Calculated properties

formula & symmetry & case & functional & remark & result \\
\hline
VLiTe2 & P6_3/mmc & - & PET-OMat-S (machine-learned potential) & - & heat of formation -0.54 eV/atom \\
Ge4Si3C & Pm & -1.2% (100) biaxial strain & hybrid DFT (HSE06) & - & calculated band gap 0.00 eV \\
Zn5Sr & F-43m & - & hybrid DFT (HSE06) & - & minimum optical phonon frequency ω_min at the Γ point (imaginary modes negative) 59.49 cm-1 \\
BiTl2YSe2S2 & P2/m & - & DFT (r2SCAN) & - & cell volume per atom 28.3 Å³/atom \\
Al3AsSb2 & P-4m2 & - & hybrid DFT (HSE06) & doubtful: it includes the strain energy of another functional's geometry & heat of formation -0.37 eV/atom \\
WHg2MgN4 & I-42m & - & DFT-PBEsol & - & elastic modulus C11 158.7 GPa; elastic modulus C12 103.7 GPa; elastic modulus C13 106.7 GPa; elastic modulus C33 166.7 GPa; elastic modulus C44 14.26 GPa \\
Ag2ZnGeTe4 & I-4 & +2.4% shear strain between [100] and [001] & DFT-PBEsol & - & energy difference ΔE with respect to the unstrained lattice 1.241 meV atom⁻¹; shear stress τ 0.561 GPa \\
AuNb2C & R-3m & - & RPA@r²SCAN & - & heat of formation -0.45 eV/atom \\
AuLiPd6Pt4 & I4/mmm & - & DFT-PBEsol & - & lattice parameter along the a axis 3.882 Å; unit-cell edge length c 23.39 Å; density 15.29 g/cm3; average distance from each atom to its closest neighbor 2.743 Å \\
ordered La2Se2.5S0.5 & P-1 & - & DFT-PBEsol & - & electron band mass 0.65 m₀ \\
Zn2MgS2Se & I-4m2 & under +0.75% shear between [110] and [001] & GLLB-SC & - & calculated minimum direct energy gap 3.517 eV \\
ZnCd2MgO4 & Pm & - & hybrid DFT (HSE06) & - & heat of formation -1.56 eV/atom \\
Zr2BiNaO6 & R3 & - & WC & doubtful: it includes the strain energy of another functional's geometry & heat of formation -2.72 eV/atom \\
WAg2Te4 & I-42m & - & BEEF-vdW & - & direction-averaged hole mass m_h (harmonic mean) 0.574 m₀; G_Hill 8.34 GPa; VRH Young's modulus 20.22 GPa; elastic modulus C11 39.35 GPa; elastic modulus C12 6.71 GPa \\
CsBrF2 & R-3m & +1.5% (0001) biaxial strain & MS0 & - & cell volume per atom 25.0 Å³/atom \\
TiAg2Al3 & Pm & on the lattice of TiCu2Al3 & DFT-PBEsol & - & electron-phonon resistivity at 300 K 12.6 μΩ·cm \\
Ta2SiGe & Amm2 & - & MN12-L & - & calculated band gap 0.00 eV \\
silver(I) metaphosphate & C2/m & - & PET-OMAD-S (machine-learned potential) & without LO-TO splitting & maximum zone-center phonon frequency (no LO-TO splitting) 858 cm-1 \\
Ga5InAs6 & P31m & uniaxial [11-20] strain of +1.5% & DFT-PBEsol & - & minimum optical phonon frequency ω_min at the Γ point (imaginary modes negative) 50.06 cm-1 \\
HgCd5S4Se2 & P-3m1 & - & DFT (r2SCAN) & - & cell volume per atom 21.3 Å³/atom \\
Co2ZrP2 & P-3m1 & uniaxial [11-20] strain of +3% & DFT (r2SCAN) & - & average DOS within approximately ±0.2 eV of the Fermi level 0.803 states/eV per atom; energy difference ΔE with respect to the unstrained lattice 7.812 meV atom⁻¹; axial stress under uniaxial loading (tensile positive) 6.113 GPa \\
In4Al2P3Sb3 & P3m1 & - & MACE-MPA-0 (machine-learned potential) & - & minimum optical phonon frequency ω_min at the Γ point (imaginary modes negative) 25.84 cm-1 \\
Mo2Nb & Cmcm & - & DFT-PBEsol & - & K_0 247 GPa \\
RhPtMo2 & Cmmm & - & SCAN & - & average DOS within approximately ±0.2 eV of the Fermi level 0.606 states/eV per atom; average electron speed at the Fermi level 5.277 10⁵ m/s \\